First-principles data

Crystal; Space group; Functional; Result
La2PdGa2; C2/m; r²SCAN; "EFG tensor eigenvalue Vzz for Pd 15.2 ×10²¹ V/m²; EFG asymmetry parameter η at the Pd site 0.17; magnitude of CQ(Pd) 243 MHz; highest NQR transition frequency for Pd 72.5 MHz"
Ti3InO; Pm-3m; r²SCAN; "EFG tensor eigenvalue Vzz for Ti -2.23 ×10²¹ V/m²; EFG asymmetry parameter η at the Ti site 0.00; magnitude of CQ(Ti) 13.3 MHz; highest NQR transition frequency for Ti 2.86 MHz; EFG tensor eigenvalue Vzz for In 0.00 ×10²¹ V/m²; EFG tensor eigenvalue Vzz for O 0.00 ×10²¹ V/m²"
TiTa3V8; P3m1; r²SCAN; "EFG tensor eigenvalue Vzz for Ti 0.69 ×10²¹ V/m²; EFG asymmetry parameter η at the Ti site 0.00; magnitude of CQ(Ti) 4.11 MHz; highest NQR transition frequency for Ti 0.880 MHz"
Tl2U3WO12; P-1; r2SCAN+U; "EFG tensor eigenvalue Vzz for Tl 3.90 ×10²¹ V/m²; EFG asymmetry parameter η at the Tl site 0.87; EFG tensor eigenvalue Vzz for W -7.67 ×10²¹ V/m²; EFG asymmetry parameter η at the W site 0.53"
Y2PdGa; P2_1/m; r²SCAN; "EFG tensor eigenvalue Vzz for Pd 10.5 ×10²¹ V/m²; EFG asymmetry parameter η at the Pd site 0.44; magnitude of CQ(Pd) 168 MHz; highest NQR transition frequency for Pd 48.6 MHz; EFG tensor eigenvalue Vzz for Ga 5.29 ×10²¹ V/m²; EFG asymmetry parameter η at the Ga site 0.59"
HfCo2RuB; P4/mmm; r²SCAN; EFG tensor eigenvalue Vzz for B 0.02 ×10²¹ V/m²
Sr3Pd4Zn2; C2/m; r²SCAN; "EFG tensor eigenvalue Vzz for Zn 6.91 ×10²¹ V/m²; EFG asymmetry parameter η at the Zn site 0.56; magnitude of CQ(Zn) 20.4 MHz; highest NQR transition frequency for Zn 5.79 MHz"
AgPuO4; C2/m; r2SCAN+U; "EFG tensor eigenvalue Vzz for Ag 2.22 ×10²¹ V/m²; EFG asymmetry parameter η at the Ag site 0.01"
Pd4CuAl; C2/m; r²SCAN; "EFG tensor eigenvalue Vzz for Cu 1.13 ×10²¹ V/m²; EFG asymmetry parameter η at the Cu site 0.26; magnitude of CQ(Cu) 6.04 MHz; highest NQR transition frequency for Cu 3.05 MHz; EFG tensor eigenvalue Vzz for Al -0.42 ×10²¹ V/m²; EFG asymmetry parameter η at the Al site 0.18"
NaHSeO4; P21/c; r²SCAN; "EFG tensor eigenvalue Vzz for Na -0.26 ×10²¹ V/m²; EFG asymmetry parameter η at the Na site 0.47; magnitude of CQ(Na) 0.656 MHz; highest NQR transition frequency for Na 0.340 MHz; EFG tensor eigenvalue Vzz for H 2.79 ×10²¹ V/m²; EFG asymmetry parameter η at the H site 0.17"
Zn2InGa2; P4/mbm; r²SCAN; "EFG tensor eigenvalue Vzz for Zn -2.07 ×10²¹ V/m²; EFG asymmetry parameter η at the Zn site 0.23; magnitude of CQ(Zn) 6.11 MHz; highest NQR transition frequency for Zn 1.81 MHz; EFG tensor eigenvalue Vzz for In -3.60 ×10²¹ V/m²; EFG asymmetry parameter η at the In site 0.00"
C8H17N5O5Zn; C2; r2SCAN+rVV10; "EFG tensor eigenvalue Vzz for Zn 2.91 ×10²¹ V/m²; EFG asymmetry parameter η at the Zn site 0.95; magnitude of CQ(Zn) 8.58 MHz; highest NQR transition frequency for Zn 2.29 MHz"
LaZnGa4; P6/mmm; r²SCAN; "EFG tensor eigenvalue Vzz for La -1.74 ×10²¹ V/m²; EFG asymmetry parameter η at the La site 0.00; magnitude of CQ(La) 8.68 MHz; highest NQR transition frequency for La 1.86 MHz; EFG tensor eigenvalue Vzz for Zn -1.37 ×10²¹ V/m²; EFG asymmetry parameter η at the Zn site 0.00"
RbBa3BiO6; R-3c; r²SCAN; "EFG tensor eigenvalue Vzz for Rb -15.5 ×10²¹ V/m²; EFG asymmetry parameter η at the Rb site 0.00; magnitude of CQ(Rb) 50.1 MHz; highest NQR transition frequency for Rb 25.0 MHz; EFG tensor eigenvalue Vzz for Ba -16.8 ×10²¹ V/m²; EFG asymmetry parameter η at the Ba site 0.18"
BaGeF6; R-3m; r²SCAN; "EFG tensor eigenvalue Vzz for Ba 10.1 ×10²¹ V/m²; EFG asymmetry parameter η at the Ba site 0.00; magnitude of CQ(Ba) 57.7 MHz; highest NQR transition frequency for Ba 28.8 MHz; EFG tensor eigenvalue Vzz for Ge -1.01 ×10²¹ V/m²; EFG asymmetry parameter η at the Ge site 0.00"
C28H32Br2CuN8O2; P-1; r2SCAN+rVV10; "EFG tensor eigenvalue Vzz for Cu -12.3 ×10²¹ V/m²; EFG asymmetry parameter η at the Cu site 0.04; magnitude of CQ(Cu) 65.2 MHz; highest NQR transition frequency for Cu 32.6 MHz; EFG tensor eigenvalue Vzz for O -13.7 ×10²¹ V/m²; EFG asymmetry parameter η at the O site 0.83"
KH2ICl8; P-1; r2SCAN+rVV10; "EFG tensor eigenvalue Vzz for K -1.57 ×10²¹ V/m²; EFG asymmetry parameter η at the K site 0.40; magnitude of CQ(K) 2.28 MHz; highest NQR transition frequency for K 1.17 MHz; EFG tensor eigenvalue Vzz for H 2.18 ×10²¹ V/m²; EFG asymmetry parameter η at the H site 0.02"
C2H8CdN4O8Re2S2; P2_1/c; r2SCAN+rVV10; "EFG tensor eigenvalue Vzz for C 4.00 ×10²¹ V/m²; EFG asymmetry parameter η at the C site 0.01; EFG tensor eigenvalue Vzz for S 21.5 ×10²¹ V/m²; EFG asymmetry parameter η at the S site 0.86; magnitude of CQ(S) 36.2 MHz; highest NQR transition frequency for S 20.2 MHz"
Ba2OF2; Ibam; r²SCAN; "EFG tensor eigenvalue Vzz for Ba 13.4 ×10²¹ V/m²; EFG asymmetry parameter η at the Ba site 0.93; magnitude of CQ(Ba) 76.3 MHz; highest NQR transition frequency for Ba 43.3 MHz; EFG tensor eigenvalue Vzz for O -1.91 ×10²¹ V/m²; EFG asymmetry parameter η at the O site 0.88"
RbVO2(IO3)2; P-1; r²SCAN; "EFG tensor eigenvalue Vzz for Rb -2.60 ×10²¹ V/m²; EFG asymmetry parameter η at the Rb site 0.67; magnitude of CQ(Rb) 8.38 MHz; highest NQR transition frequency for Rb 4.49 MHz; EFG tensor eigenvalue Vzz for V -5.82 ×10²¹ V/m²; EFG asymmetry parameter η at the V site 0.67"
Sc4Pt7Ga6; Im-3m; r²SCAN; "EFG tensor eigenvalue Vzz for Sc 6.67 ×10²¹ V/m²; EFG asymmetry parameter η at the Sc site 0.00; magnitude of CQ(Sc) 35.5 MHz; highest NQR transition frequency for Sc 7.61 MHz; EFG tensor eigenvalue Vzz for Ga -1.87 ×10²¹ V/m²; EFG asymmetry parameter η at the Ga site 0.00"
Y2Ni4Zn5; Fmmm; r²SCAN; "EFG tensor eigenvalue Vzz for Y 11.5 ×10²¹ V/m²; EFG asymmetry parameter η at the Y site 0.00; EFG tensor eigenvalue Vzz for Ni 2.13 ×10²¹ V/m²; EFG asymmetry parameter η at the Ni site 0.59; magnitude of CQ(Ni) 8.36 MHz; highest NQR transition frequency for Ni 4.41 MHz"
Ca2Au3Bi; Pmm2; r²SCAN; "EFG tensor eigenvalue Vzz for Bi -38.0 ×10²¹ V/m²; EFG asymmetry parameter η at the Bi site 0.84; magnitude of CQ(Bi) 388 MHz; highest NQR transition frequency for Bi 60.8 MHz"
NaCrW2O8; P2/c; r2SCAN+U; "EFG tensor eigenvalue Vzz for Na -0.77 ×10²¹ V/m²; EFG asymmetry parameter η at the Na site 0.04; magnitude of CQ(Na) 1.92 MHz; highest NQR transition frequency for Na 0.962 MHz; EFG tensor eigenvalue Vzz for Cr 0.47 ×10²¹ V/m²; EFG asymmetry parameter η at the Cr site 0.40"